Relaxed structures from a DFT study of these cases:
- a 2-atom Bi cluster on hydroxylated α-Al2O3(0001), with 15.3 bridging OH per nm²
- a single Bi adatom on hydroxylated α-Al2O3(0001), with 15.3 bridging OH per nm²
- a 3-atom Bi cluster on hydroxylated α-Al2O3(0001), with 15.3 bridging OH per nm²
- a 4-atom Bi cluster on hydroxylated α-Al2O3(0001), with 15.3 bridging OH per nm²
- a 5-atom Bi cluster on hydroxylated α-Al2O3(0001), with 15.3 bridging OH per nm²
- a 6-atom Bi cluster on hydroxylated α-Al2O3(0001), with 15.3 bridging OH per nm²

They can include metastable forms and reference structures, such as a clean host or a free molecule. Learned potentials proposed many of the starting structures, and made any amorphous part.

A slab (Al49Bi4H21O84), relaxed in rev-vdW-DF2 with the first 35 atoms held:
158
Lattice="12.5758 0 0 -6.2879 10.891 0 0 0 26" pbc="T T F"
Al 0.001 0 2
Al 8.085 1.556 2
Al 3.594 3.112 2
Al -0.897 4.668 2
Al 7.187 6.224 2
Al 2.696 7.78 2
Al -1.796 9.336 2
O 11.002 0.59 2.137
O 1.299 1.069 2.137
O 3.871 1.453 2.137
O 6.511 2.146 2.137
O 9.383 2.625 2.137
O -0.621 3.009 2.137
O 2.019 3.702 2.137
O 4.892 4.181 2.137
O 7.464 4.565 2.137
O -2.472 5.258 2.137
O 0.401 5.737 2.137
O 2.972 6.121 2.137
O 5.612 6.814 2.137
O -4.091 7.293 2.137
O -1.519 7.677 2.137
O 1.121 8.369 2.137
O 3.994 8.848 2.137
O 6.565 9.233 2.137
O -3.37 9.925 2.137
O -0.498 10.404 2.137
O 2.074 10.788 2.137
Al 5.39 1.038 3.002
Al 0.899 2.594 3.002
Al 8.984 4.149 3.002
Al 4.492 5.705 3.002
Al 0.001 7.261 3.002
Al -4.49 8.817 3.002
Al 3.594 10.373 3.002
Al 2.695 0.519 3.301
Al 10.78 2.074 3.3
Al 6.289 3.631 3.3
Al 1.798 5.187 3.3
Al -2.694 6.743 3.3
Al 5.39 8.299 3.301
Al 0.899 9.854 3.301
O 4.273 0.066 4.301
O 6.788 0.557 4.298
O 9.599 0.933 4.298
O -0.218 1.621 4.299
O 2.298 2.113 4.298
O 5.108 2.49 4.299
O 7.865 3.178 4.3
O 10.381 3.669 4.295
O 0.617 4.046 4.296
O 3.375 4.734 4.3
O 5.89 5.225 4.298
O 8.7 5.602 4.297
O -1.115 6.291 4.299
O 1.399 6.781 4.299
O 4.209 7.157 4.299
O 6.968 7.846 4.3
O -3.092 8.336 4.299
O -0.282 8.713 4.3
O 2.476 9.401 4.301
O 4.992 9.892 4.298
O -4.773 10.269 4.299
Al 8.086 1.555 5.179
Al 3.595 3.111 5.179
Al -0.897 4.666 5.173
Al 7.187 6.222 5.179
Al 2.696 7.778 5.181
Al -1.795 9.334 5.18
Al -6.287 10.889 5.179
Al 5.387 1.037 5.641
Al 0.896 2.594 5.639
Al 8.98 4.151 5.638
Al 4.488 5.706 5.64
Al -0.002 7.261 5.64
Al -4.494 8.818 5.64
Al 3.59 10.373 5.64
O 8.358 0.119 6.503
O 11.185 0.479 6.507
O 1.115 0.965 6.506
O 3.869 1.675 6.505
O 6.692 2.034 6.511
O 9.195 2.517 6.499
O -0.626 3.23 6.493
O 2.203 3.591 6.506
O 4.707 4.076 6.506
O 7.459 4.787 6.502
O -2.287 5.153 6.498
O 0.217 5.631 6.505
O 2.969 6.343 6.505
O 5.794 6.703 6.508
O 8.299 7.187 6.505
O -1.521 7.898 6.506
O 1.303 8.258 6.51
O 3.808 8.743 6.507
O 6.562 9.456 6.504
O -3.187 9.814 6.508
O -0.682 10.299 6.508
Al 2.697 0.517 7.436
Al 10.778 2.073 7.433
Al 6.288 3.63 7.434
Al 1.799 5.184 7.439
Al -2.696 6.74 7.434
Al 5.39 8.298 7.436
Al 0.9 9.852 7.437
Al 12.554 0.022 7.775
Al 8.064 1.574 7.776
Al 3.57 3.132 7.775
Al -0.917 4.685 7.763
Al 7.162 6.246 7.776
Al 2.671 7.798 7.78
Al -1.819 9.355 7.777
O 9.608 1.088 8.627
O 5.115 2.644 8.632
O 10.5 3.565 8.623
O 0.623 4.189 8.614
O 8.708 5.753 8.619
O 4.216 7.309 8.629
O -0.276 8.865 8.633
O -4.766 10.421 8.628
O 6.932 0.445 8.68
H 4.837 0.612 8.72
O -0.415 1.552 8.688
O 2.439 1.999 8.675
H 0.34 2.184 8.699
O 7.676 3.11 8.689
H 8.44 3.732 8.67
O 3.176 4.658 8.693
O 6.029 5.112 8.673
H 3.937 5.282 8.715
O -1.31 6.211 8.694
O 1.534 6.665 8.674
H -0.545 6.833 8.71
O 6.767 7.771 8.692
O -2.958 8.223 8.667
H 7.533 8.39 8.714
O 2.277 9.327 8.693
O 5.132 9.782 8.675
H 3.04 9.948 8.716
O -2.214 10.881 8.694
H 7.356 0.145 9.501
H 9.775 1.348 9.548
H 2.857 1.703 9.5
H 5.262 2.94 9.541
H -1.762 3.319 9.512
H 0.772 4.399 9.547
H 6.44 4.828 9.505
H 1.933 6.363 9.506
H 4.38 7.579 9.543
H -2.575 7.935 9.51
H -0.114 9.152 9.542
H 5.544 9.482 9.501
H -4.596 10.694 9.54
H 8.873 5.966 9.55
Bi -1.478 5.286 11.942
Bi 8.825 3.317 11.958
Bi -0.906 2.331 12.068
Bi -2.107 3.731 14.449

A slab (Al49Bi5H21O84, net moment 1 μB), relaxed in r2SCAN+rVV10 with the first 35 atoms held:
159
Lattice="12.5758 0 0 -6.2879 10.891 0 0 0 26" pbc="T T F"
Al 0.001 0 2
Al 8.085 1.556 2
Al 3.594 3.112 2
Al -0.897 4.668 2
Al 7.187 6.224 2
Al 2.696 7.78 2
Al -1.796 9.336 2
O 11.002 0.59 2.137
O 1.299 1.069 2.137
O 3.871 1.453 2.137
O 6.511 2.146 2.137
O 9.383 2.625 2.137
O -0.621 3.009 2.137
O 2.019 3.702 2.137
O 4.892 4.181 2.137
O 7.464 4.565 2.137
O -2.472 5.258 2.137
O 0.401 5.737 2.137
O 2.972 6.121 2.137
O 5.612 6.814 2.137
O -4.091 7.293 2.137
O -1.519 7.677 2.137
O 1.121 8.369 2.137
O 3.994 8.848 2.137
O 6.565 9.233 2.137
O -3.37 9.925 2.137
O -0.498 10.404 2.137
O 2.074 10.788 2.137
Al 5.39 1.038 3.002
Al 0.899 2.594 3.002
Al 8.984 4.149 3.002
Al 4.492 5.705 3.002
Al 0.001 7.261 3.002
Al -4.49 8.817 3.002
Al 3.594 10.373 3.002
Al 2.695 0.519 3.281
Al 10.78 2.075 3.281
Al 6.289 3.631 3.281
Al 1.797 5.186 3.281
Al -2.694 6.742 3.281
Al 5.391 8.299 3.281
Al 0.899 9.854 3.28
O 4.274 0.067 4.277
O 6.789 0.558 4.276
O 9.597 0.931 4.279
O -0.217 1.621 4.281
O 2.297 2.115 4.278
O 5.105 2.489 4.277
O 7.87 3.178 4.279
O 10.382 3.67 4.278
O 0.615 4.045 4.279
O 3.377 4.734 4.281
O 5.891 5.227 4.279
O 8.7 5.6 4.279
O -1.113 6.288 4.28
O 1.399 6.784 4.282
O 4.209 7.157 4.28
O 6.97 7.845 4.281
O -3.092 8.339 4.277
O -0.281 8.711 4.28
O 2.478 9.399 4.283
O 4.991 9.893 4.281
O -4.776 10.268 4.278
Al 8.084 1.555 5.149
Al -1.797 9.335 5.146
Al 3.594 3.11 5.152
Al -0.898 4.666 5.152
Al 7.19 6.222 5.153
Al 2.698 7.778 5.15
Al -6.287 10.89 5.153
Al 5.386 1.04 5.609
Al 0.895 2.593 5.612
Al 8.981 4.148 5.613
Al 4.494 5.704 5.612
Al -0.003 7.263 5.612
Al -4.494 8.817 5.612
Al 3.591 10.375 5.612
O 8.36 0.113 6.465
O 11.185 0.477 6.471
O 1.111 0.964 6.467
O 3.868 1.676 6.465
O 6.697 2.039 6.453
O 9.199 2.516 6.465
O -0.622 3.233 6.466
O 2.203 3.589 6.467
O 4.705 4.074 6.467
O 7.463 4.788 6.465
O -2.288 5.144 6.467
O 0.217 5.634 6.467
O 2.972 6.344 6.463
O 5.797 6.701 6.468
O 8.297 7.185 6.463
O -1.523 7.898 6.46
O 1.305 8.257 6.487
O 3.805 8.745 6.476
O 6.564 9.457 6.466
O -3.189 9.817 6.463
O -0.691 10.295 6.454
Al 2.692 0.518 7.39
Al 10.781 2.073 7.395
Al 6.291 3.628 7.388
Al 1.797 5.18 7.379
Al -2.698 6.738 7.39
Al 5.399 8.297 7.391
Al 0.883 9.858 7.386
Al 12.555 0.021 7.727
Al 8.064 1.577 7.716
Al 3.573 3.128 7.725
Al -0.918 4.686 7.723
Al 7.167 6.241 7.727
Al 2.686 7.791 7.719
Al -1.824 9.349 7.712
O 6.909 0.449 8.548
H 4.831 0.605 8.619
O 9.598 1.094 8.57
O -0.423 1.542 8.63
O 2.442 2.002 8.604
O 5.114 2.653 8.567
O 7.659 3.092 8.625
O -2.046 3.556 8.609
O 0.625 4.221 8.571
O 3.178 4.655 8.624
O 6.037 5.11 8.608
H 3.946 5.252 8.638
O 8.706 5.77 8.577
O -1.319 6.212 8.616
O 1.583 6.663 8.64
H -0.587 6.849 8.633
O 4.224 7.322 8.568
O 6.765 7.765 8.628
O -2.955 8.226 8.586
O -0.281 8.886 8.572
O 5.14 9.78 8.611
H 3.033 9.959 8.637
O -4.766 10.44 8.575
O -2.21 10.878 8.622
H 0.329 2.158 8.656
H 8.41 3.709 8.661
H 7.522 8.376 8.653
O 2.29 9.324 8.654
H -1.671 3.277 9.448
H 6.415 4.831 9.445
H 2.066 6.292 9.387
H 7.135 0.265 9.468
H 9.733 1.345 9.484
H 2.797 1.744 9.459
H 5.294 2.878 9.48
H 0.775 4.487 9.479
H 8.876 6.036 9.482
H 4.414 7.546 9.479
H -2.619 7.985 9.457
H -0.199 9.182 9.483
H 5.516 9.503 9.45
H -4.607 10.696 9.483
Bi 2.251 9.159 11.461
Bi 0.254 6.974 11.71
Bi 4.368 0.086 12.011
Bi 7.202 0.68 12.152
Bi -2.271 8.132 12.286

A slab (Al49Bi5H21O84, net moment 1 μB), relaxed in r2SCAN+rVV10 with the first 35 atoms held:
159
Lattice="12.5758 0 0 -6.2879 10.891 0 0 0 26" pbc="T T F"
Al 0.001 0 2
Al 8.085 1.556 2
Al 3.594 3.112 2
Al -0.897 4.668 2
Al 7.187 6.224 2
Al 2.696 7.78 2
Al -1.796 9.336 2
O 11.002 0.59 2.137
O 1.299 1.069 2.137
O 3.871 1.453 2.137
O 6.511 2.146 2.137
O 9.383 2.625 2.137
O -0.621 3.009 2.137
O 2.019 3.702 2.137
O 4.892 4.181 2.137
O 7.464 4.565 2.137
O -2.472 5.258 2.137
O 0.401 5.737 2.137
O 2.972 6.121 2.137
O 5.612 6.814 2.137
O -4.091 7.293 2.137
O -1.519 7.677 2.137
O 1.121 8.369 2.137
O 3.994 8.848 2.137
O 6.565 9.233 2.137
O -3.37 9.925 2.137
O -0.498 10.404 2.137
O 2.074 10.788 2.137
Al 5.39 1.038 3.002
Al 0.899 2.594 3.002
Al 8.984 4.149 3.002
Al 4.492 5.705 3.002
Al 0.001 7.261 3.002
Al -4.49 8.817 3.002
Al 3.594 10.373 3.002
Al 2.695 0.519 3.281
Al 10.78 2.075 3.282
Al 6.289 3.631 3.281
Al 1.797 5.187 3.281
Al -2.694 6.742 3.281
Al 5.391 8.299 3.282
Al 0.899 9.854 3.28
O 4.274 0.066 4.279
O 6.788 0.559 4.276
O 9.597 0.931 4.279
O -0.216 1.621 4.281
O 2.297 2.115 4.279
O 5.104 2.489 4.279
O 7.868 3.177 4.279
O 10.382 3.67 4.278
O 0.614 4.044 4.279
O 3.377 4.734 4.28
O 5.891 5.227 4.278
O 8.7 5.601 4.279
O -1.113 6.288 4.28
O 1.399 6.783 4.279
O 4.208 7.157 4.28
O 6.971 7.845 4.281
O -3.093 8.34 4.278
O -0.281 8.712 4.278
O 2.48 9.399 4.281
O 4.992 9.893 4.28
O -4.775 10.268 4.28
Al 3.593 3.112 5.15
Al 2.697 7.778 5.15
Al -1.795 9.335 5.146
Al 8.085 1.555 5.151
Al -0.898 4.666 5.152
Al 7.189 6.222 5.153
Al -6.287 10.889 5.154
Al 5.386 1.04 5.609
Al 0.894 2.593 5.612
Al 8.98 4.149 5.613
Al 4.492 5.706 5.612
Al -0.002 7.261 5.612
Al -4.494 8.818 5.614
Al 3.592 10.373 5.612
O 8.357 0.113 6.464
O 11.187 0.476 6.467
O 1.112 0.964 6.467
O 3.869 1.674 6.469
O 6.693 2.035 6.464
O 9.196 2.516 6.462
O -0.624 3.232 6.464
O 2.202 3.589 6.466
O 4.705 4.076 6.463
O 7.462 4.789 6.463
O -2.288 5.144 6.467
O 0.215 5.632 6.467
O 2.97 6.342 6.463
O 5.798 6.702 6.468
O 8.3 7.188 6.467
O -1.525 7.898 6.455
O 1.311 8.257 6.472
O 3.807 8.744 6.474
O 6.565 9.456 6.468
O -3.187 9.816 6.473
O -0.69 10.3 6.456
Al 2.691 0.519 7.392
Al 10.78 2.071 7.392
Al 6.291 3.629 7.387
Al 1.795 5.183 7.387
Al -2.693 6.739 7.39
Al 5.396 8.296 7.393
Al 0.892 9.855 7.383
Al 12.554 0.02 7.727
Al 8.063 1.574 7.721
Al 3.57 3.132 7.719
Al -0.922 4.683 7.726
Al 7.167 6.242 7.726
Al 2.682 7.789 7.718
Al -1.816 9.346 7.71
O -0.267 8.878 8.534
O 6.924 0.442 8.583
H 4.846 0.6 8.633
O 9.605 1.091 8.554
O -0.424 1.541 8.628
O 2.445 2 8.607
O 5.107 2.664 8.575
O 7.66 3.094 8.621
O 10.523 3.553 8.604
O 0.621 4.213 8.569
O 3.171 4.653 8.626
O 6.04 5.11 8.612
H 3.925 5.266 8.647
O 8.707 5.768 8.57
O -1.321 6.207 8.623
O 1.558 6.668 8.621
O 4.222 7.316 8.564
O 6.766 7.764 8.63
O -2.936 8.225 8.612
O 2.288 9.316 8.649
O 5.141 9.778 8.615
O -4.765 10.439 8.576
O -2.199 10.876 8.638
H 0.326 2.159 8.654
H 8.415 3.706 8.657
H -0.57 6.822 8.657
H 7.521 8.377 8.66
H 3.035 9.945 8.65
H 6.427 4.832 9.446
H 1.966 6.354 9.433
H -2.539 7.951 9.445
H 5.522 9.496 9.45
H 7.224 0.223 9.472
H 9.754 1.32 9.475
H 2.811 1.743 9.456
H 5.24 2.995 9.466
H -1.698 3.273 9.451
H 0.778 4.466 9.478
H 8.881 6.02 9.476
H 4.398 7.529 9.481
H -0.146 9.107 9.46
H -4.618 10.698 9.486
Bi 2.242 8.886 11.587
Bi -2.027 10.472 11.766
Bi 6.134 1.85 11.99
Bi -0.518 8.088 12.034
Bi 8.763 0.81 12.169

A slab (Al49Bi5H21O84, net moment 1 μB), relaxed in r2SCAN+rVV10 with the first 35 atoms held:
159
Lattice="12.5758 0 0 -6.2879 10.891 0 0 0 26" pbc="T T F"
Al 0.001 0 2
Al 8.085 1.556 2
Al 3.594 3.112 2
Al -0.897 4.668 2
Al 7.187 6.224 2
Al 2.696 7.78 2
Al -1.796 9.336 2
O 11.002 0.59 2.137
O 1.299 1.069 2.137
O 3.871 1.453 2.137
O 6.511 2.146 2.137
O 9.383 2.625 2.137
O -0.621 3.009 2.137
O 2.019 3.702 2.137
O 4.892 4.181 2.137
O 7.464 4.565 2.137
O -2.472 5.258 2.137
O 0.401 5.737 2.137
O 2.972 6.121 2.137
O 5.612 6.814 2.137
O -4.091 7.293 2.137
O -1.519 7.677 2.137
O 1.121 8.369 2.137
O 3.994 8.848 2.137
O 6.565 9.233 2.137
O -3.37 9.925 2.137
O -0.498 10.404 2.137
O 2.074 10.788 2.137
Al 5.39 1.038 3.002
Al 0.899 2.594 3.002
Al 8.984 4.149 3.002
Al 4.492 5.705 3.002
Al 0.001 7.261 3.002
Al -4.49 8.817 3.002
Al 3.594 10.373 3.002
Al 2.695 0.519 3.279
Al 10.78 2.075 3.28
Al 6.289 3.63 3.279
Al 1.797 5.187 3.28
Al -2.693 6.742 3.28
Al 5.39 8.3 3.28
Al 0.899 9.854 3.279
O 4.276 0.064 4.279
O 6.788 0.561 4.276
O 9.597 0.935 4.278
O -0.215 1.622 4.281
O 2.297 2.115 4.276
O 5.105 2.49 4.279
O 7.867 3.18 4.283
O 10.38 3.671 4.279
O 0.615 4.044 4.279
O 3.378 4.732 4.28
O 5.889 5.227 4.282
O 8.698 5.599 4.281
O -1.113 6.287 4.281
O 1.402 6.78 4.279
O 4.208 7.154 4.28
O 6.969 7.845 4.28
O -3.092 8.337 4.276
O -0.28 8.709 4.278
O 2.479 9.402 4.279
O 4.992 9.896 4.277
O -4.774 10.268 4.278
Al 3.592 3.11 5.148
Al 7.187 6.226 5.149
Al -1.792 9.331 5.148
Al 8.086 1.556 5.153
Al -0.897 4.665 5.154
Al 2.696 7.781 5.152
Al -6.286 10.89 5.155
Al 5.389 1.034 5.608
Al 0.892 2.591 5.611
Al 8.979 4.152 5.614
Al 4.491 5.707 5.608
Al 0.004 7.258 5.613
Al -4.492 8.82 5.608
Al 3.592 10.378 5.611
O 8.358 0.126 6.458
O 11.187 0.484 6.468
O 1.116 0.964 6.466
O 3.865 1.668 6.458
O 6.691 2.039 6.462
O 9.191 2.525 6.47
O -0.625 3.234 6.465
O 2.2 3.583 6.468
O 4.697 4.075 6.472
O 7.453 4.795 6.474
O -2.289 5.146 6.47
O 0.218 5.629 6.47
O 2.977 6.329 6.47
O 5.792 6.71 6.476
O 8.305 7.187 6.459
O -1.516 7.895 6.461
O 1.315 8.247 6.467
O 3.81 8.742 6.458
O 6.568 9.465 6.457
O -3.181 9.805 6.464
O -0.679 10.293 6.457
Al 2.697 0.498 7.386
Al 10.777 2.076 7.397
Al 6.278 3.631 7.378
Al 1.8 5.178 7.393
Al -2.688 6.739 7.392
Al 5.396 8.332 7.395
Al 0.907 9.848 7.382
Al -0.013 0.034 7.733
Al 8.055 1.585 7.726
Al 3.554 3.091 7.716
Al -0.918 4.686 7.727
Al 7.177 6.264 7.711
Al 2.707 7.776 7.722
Al -1.803 9.344 7.717
O 6.927 0.446 8.588
H 4.842 0.582 8.628
O 9.595 1.112 8.566
O -0.421 1.554 8.63
O 2.442 1.968 8.611
O 5.112 2.668 8.555
O 7.636 3.12 8.627
O -2.051 3.562 8.609
O 0.624 4.213 8.574
O 3.155 4.599 8.649
O 5.984 5.173 8.621
O 8.696 5.768 8.575
O -1.318 6.207 8.632
O 1.581 6.659 8.62
O 4.239 7.453 8.644
O 6.781 7.783 8.608
O -2.931 8.219 8.612
H 7.527 8.405 8.646
O -0.26 8.876 8.565
O 2.305 9.331 8.584
O 5.133 9.813 8.589
H 3.057 9.951 8.572
O -4.762 10.422 8.565
O -2.208 10.868 8.612
H 0.325 2.176 8.658
H 8.395 3.729 8.659
H 3.994 5.076 8.663
H -0.57 6.829 8.661
H 4.67 6.63 8.891
H 2.827 1.694 9.448
H -1.685 3.277 9.449
H -2.535 7.943 9.442
H 5.413 9.445 9.43
H 7.243 0.203 9.466
H 9.755 1.304 9.49
H 5.305 2.81 9.481
H 0.778 4.476 9.481
H 6.362 4.877 9.454
H 8.856 6.046 9.477
H 1.966 6.386 9.457
H -0.115 9.136 9.479
H -4.598 10.662 9.476
Bi 2.669 9.121 11.48
Bi 5.111 0.168 11.963
Bi 7.977 0.94 12.419
Bi -0.07 8.311 12.46
Bi 1.946 9.527 14.363

A slab (Al49Bi5H21O84, net moment 1 μB), relaxed in r2SCAN+rVV10 with the first 35 atoms held:
159
Lattice="12.5758 0 0 -6.2879 10.891 0 0 0 26" pbc="T T F"
Al 0.001 0 2
Al 8.085 1.556 2
Al 3.594 3.112 2
Al -0.897 4.668 2
Al 7.187 6.224 2
Al 2.696 7.78 2
Al -1.796 9.336 2
O 11.002 0.59 2.137
O 1.299 1.069 2.137
O 3.871 1.453 2.137
O 6.511 2.146 2.137
O 9.383 2.625 2.137
O -0.621 3.009 2.137
O 2.019 3.702 2.137
O 4.892 4.181 2.137
O 7.464 4.565 2.137
O -2.472 5.258 2.137
O 0.401 5.737 2.137
O 2.972 6.121 2.137
O 5.612 6.814 2.137
O -4.091 7.293 2.137
O -1.519 7.677 2.137
O 1.121 8.369 2.137
O 3.994 8.848 2.137
O 6.565 9.233 2.137
O -3.37 9.925 2.137
O -0.498 10.404 2.137
O 2.074 10.788 2.137
Al 5.39 1.038 3.002
Al 0.899 2.594 3.002
Al 8.984 4.149 3.002
Al 4.492 5.705 3.002
Al 0.001 7.261 3.002
Al -4.49 8.817 3.002
Al 3.594 10.373 3.002
Al 2.695 0.519 3.279
Al 10.78 2.075 3.279
Al 6.289 3.631 3.279
Al 1.797 5.187 3.28
Al -2.694 6.743 3.279
Al 5.39 8.299 3.279
Al 0.899 9.854 3.279
O 4.275 0.065 4.281
O 6.788 0.56 4.278
O 9.597 0.933 4.277
O -0.215 1.622 4.279
O 2.298 2.115 4.279
O 5.106 2.489 4.279
O 7.868 3.177 4.28
O 10.383 3.671 4.278
O 0.616 4.044 4.279
O 3.378 4.732 4.281
O 5.89 5.227 4.278
O 8.7 5.6 4.278
O -1.114 6.288 4.281
O 1.399 6.783 4.278
O 4.208 7.155 4.279
O 6.97 7.844 4.28
O -3.092 8.339 4.278
O -0.284 8.712 4.279
O 2.478 9.4 4.279
O 4.992 9.895 4.276
O -4.775 10.268 4.279
Al 7.188 6.221 5.148
Al 0 0 5.151
Al 8.086 1.555 5.152
Al 3.595 3.11 5.154
Al -0.896 4.666 5.153
Al 2.696 7.779 5.151
Al -1.795 9.334 5.153
Al 5.387 1.038 5.611
Al 0.897 2.593 5.612
Al 8.982 4.149 5.609
Al 4.488 5.706 5.611
Al -0.002 7.26 5.611
Al -4.494 8.818 5.609
Al 3.59 10.375 5.609
O 8.358 0.121 6.462
O 11.187 0.481 6.462
O 1.113 0.963 6.468
O 3.87 1.677 6.467
O 6.693 2.034 6.469
O 9.195 2.521 6.464
O -0.621 3.232 6.466
O 2.204 3.589 6.471
O 4.705 4.078 6.469
O 7.462 4.788 6.462
O -2.287 5.144 6.468
O 0.215 5.631 6.469
O 2.97 6.343 6.464
O 5.796 6.7 6.472
O 8.301 7.186 6.465
O -1.519 7.9 6.466
O 1.303 8.255 6.469
O 3.804 8.742 6.459
O 6.562 9.454 6.462
O -3.187 9.811 6.47
O -0.685 10.3 6.468
Al 2.697 0.517 7.393
Al 10.78 2.073 7.388
Al 6.288 3.629 7.388
Al 1.798 5.184 7.392
Al -2.689 6.741 7.387
Al 5.383 8.299 7.385
Al 0.899 9.852 7.39
Al 12.554 0.019 7.721
Al 8.06 1.575 7.722
Al 3.57 3.13 7.727
Al -0.918 4.686 7.725
Al 7.172 6.237 7.713
Al 2.673 7.795 7.72
Al -1.817 9.355 7.725
O 6.94 0.442 8.613
O 9.604 1.103 8.558
O -0.424 1.536 8.636
O 2.445 1.996 8.613
O 5.114 2.66 8.572
O 7.663 3.1 8.627
O -2.046 3.554 8.61
H 8.423 3.706 8.646
O 0.622 4.21 8.573
O 3.171 4.652 8.633
O 6.053 5.116 8.625
O 8.711 5.765 8.565
O -1.319 6.208 8.63
O 1.552 6.665 8.617
O 4.217 7.327 8.568
O 6.785 7.776 8.607
O -2.941 8.22 8.616
H 7.528 8.407 8.601
O -0.276 8.879 8.573
O 2.275 9.32 8.622
O 5.125 9.782 8.582
H 3.03 9.934 8.635
O -4.768 10.426 8.563
O -2.219 10.876 8.631
H 4.822 0.599 8.657
H 0.331 2.15 8.662
H 3.923 5.268 8.663
H -0.564 6.821 8.657
H 7.341 0.168 9.443
H 2.83 1.709 9.444
H -1.659 3.266 9.441
H 6.477 4.795 9.426
H 1.958 6.38 9.44
H -2.531 7.929 9.435
H 9.765 1.334 9.474
H 5.274 2.92 9.479
H 0.786 4.476 9.477
H 8.901 5.995 9.474
H 4.346 7.6 9.481
H -0.117 9.157 9.475
H 5.419 9.565 9.473
H -4.614 10.658 9.48
Bi 6.628 7.679 11.525
Bi 3.307 10.427 11.941
Bi 6.27 10.568 12.35
Bi 3.772 7.53 12.52
Bi 6.007 8.34 14.383

A slab (Al49Bi5H21O84, net moment 1 μB), relaxed in PBEsol with the first 35 atoms held:
159
Lattice="12.5758 0 0 -6.2879 10.891 0 0 0 26" pbc="T T F"
Al 0.001 0 2
Al 8.085 1.556 2
Al 3.594 3.112 2
Al -0.897 4.668 2
Al 7.187 6.224 2
Al 2.696 7.78 2
Al -1.796 9.336 2
O 11.002 0.59 2.137
O 1.299 1.069 2.137
O 3.871 1.453 2.137
O 6.511 2.146 2.137
O 9.383 2.625 2.137
O -0.621 3.009 2.137
O 2.019 3.702 2.137
O 4.892 4.181 2.137
O 7.464 4.565 2.137
O -2.472 5.258 2.137
O 0.401 5.737 2.137
O 2.972 6.121 2.137
O 5.612 6.814 2.137
O -4.091 7.293 2.137
O -1.519 7.677 2.137
O 1.121 8.369 2.137
O 3.994 8.848 2.137
O 6.565 9.233 2.137
O -3.37 9.925 2.137
O -0.498 10.404 2.137
O 2.074 10.788 2.137
Al 5.39 1.038 3.002
Al 0.899 2.594 3.002
Al 8.984 4.149 3.002
Al 4.492 5.705 3.002
Al 0.001 7.261 3.002
Al -4.49 8.817 3.002
Al 3.594 10.373 3.002
Al 2.695 0.519 3.292
Al 10.78 2.075 3.293
Al 6.289 3.631 3.292
Al 1.797 5.186 3.293
Al -2.694 6.742 3.293
Al 5.392 8.299 3.292
Al 0.898 9.855 3.292
O 4.274 0.068 4.287
O 6.788 0.555 4.287
O 9.598 0.931 4.291
O -0.219 1.623 4.291
O 2.295 2.114 4.287
O 5.108 2.489 4.286
O 7.869 3.18 4.288
O 10.381 3.668 4.288
O 0.617 4.046 4.289
O 3.376 4.736 4.29
O 5.89 5.225 4.287
O 8.703 5.6 4.288
O -1.114 6.291 4.291
O 1.398 6.784 4.292
O 4.212 7.158 4.289
O 6.969 7.846 4.29
O -3.094 8.336 4.286
O -0.278 8.711 4.292
O 2.476 9.402 4.294
O 4.988 9.892 4.29
O -4.774 10.268 4.286
Al 8.083 1.556 5.164
Al 3.594 3.109 5.164
Al -0.898 4.667 5.165
Al 7.191 6.221 5.166
Al 2.699 7.778 5.159
Al -1.798 9.334 5.162
Al -6.286 10.889 5.166
Al 5.385 1.039 5.622
Al 0.894 2.592 5.623
Al 8.981 4.148 5.625
Al 4.494 5.703 5.622
Al -0.004 7.266 5.628
Al -4.495 8.815 5.623
Al 3.59 10.376 5.625
O 8.356 0.107 6.494
O 11.185 0.478 6.491
O 1.111 0.963 6.483
O 3.866 1.678 6.476
O 6.699 2.037 6.472
O 9.199 2.514 6.484
O -0.621 3.236 6.483
O 2.202 3.588 6.486
O 4.705 4.074 6.483
O 7.462 4.788 6.481
O -2.287 5.144 6.487
O 0.217 5.636 6.486
O 2.97 6.344 6.476
O 5.798 6.701 6.484
O 8.299 7.185 6.484
O -1.525 7.899 6.482
O 1.308 8.261 6.516
O 3.805 8.746 6.495
O 6.563 9.458 6.479
O -3.19 9.813 6.479
O -0.692 10.295 6.474
Al 2.695 0.517 7.408
Al 10.783 2.074 7.418
Al 6.29 3.626 7.407
Al 1.797 5.178 7.399
Al -2.699 6.738 7.417
Al 5.405 8.298 7.41
Al 0.872 9.861 7.416
Al 8.063 1.576 7.748
Al 2.695 7.782 7.736
Al -1.832 9.352 7.744
Al 12.555 0.024 7.754
Al 3.57 3.127 7.751
Al -0.92 4.688 7.75
Al 7.164 6.241 7.753
O 6.904 0.447 8.592
H 4.838 0.617 8.649
O 9.605 1.075 8.597
O 2.437 1.995 8.64
O 5.117 2.638 8.586
O -2.049 3.551 8.644
O 0.628 4.214 8.603
O 6.029 5.105 8.64
O 8.707 5.748 8.602
O 4.237 7.302 8.587
O -2.958 8.22 8.637
O -0.276 8.875 8.599
O 5.136 9.775 8.644
H 3.067 9.995 8.648
O -4.764 10.419 8.593
O -2.217 10.885 8.647
O -0.416 1.552 8.66
H 0.353 2.172 8.677
O 7.663 3.101 8.656
H 8.427 3.727 8.68
O 3.184 4.666 8.653
H 3.971 5.264 8.653
O -1.318 6.218 8.654
O 1.591 6.662 8.68
H -0.581 6.873 8.658
O 6.774 7.775 8.656
H 7.546 8.392 8.667
O 2.324 9.331 8.706
H 2.116 6.247 9.392
H 7.115 0.283 9.534
H 9.722 1.355 9.518
H 2.864 1.687 9.458
H 5.298 2.872 9.508
H -1.619 3.236 9.456
H 0.765 4.535 9.507
H 6.455 4.788 9.454
H 8.88 6.048 9.505
H 4.409 7.559 9.508
H -2.569 7.977 9.498
H -0.206 9.156 9.53
H 5.56 9.461 9.46
H -4.585 10.687 9.505
Bi 2.457 8.994 11.256
Bi 0.208 7.147 11.682
Bi 7.935 0.716 12.176
Bi -1.998 8.694 12.491
Bi 5.149 0.557 12.683
